formula	case	functional	remark	result
amorphous InGaZnO4 of low density (5.24 g/cm³)	O atom (bonded to 1 In, 1 Ga and 1 Zn; 3.11 Å from the defect) at an O vacancy (charge 0; the missing O was bonded to 2 Ga and 2 Zn; nearest metals Ga at 1.5 Å, Ga at 1.6 Å, Zn at 2.5 Å, Zn at 3.3 Å and Zn at 3.6 Å)	HSE06 on r²SCAN geometries	such values missed their lab check; a learned potential made the glass	quadrupole coupling C_Q of ¹⁷O -5.90 MHz
amorphous SiO2 with free OH (rearranged, 5.5 HCl adsorbed per nm²)	reaction HCl(g) → HCl(surface, split or whole), 1.45 nm² surface cell	r²SCAN+rVV10	not checked against measurements; a rebuilt layer, which a real surface needn't reach; its edge-sharing tetrahedra may be unusually reactive; one patch of a glass that a learned potential made	mean reaction energy (from zero up to this coverage) -0.78 eV; mean reaction energy (from 4.1 per nm² up to this coverage) -0.49 eV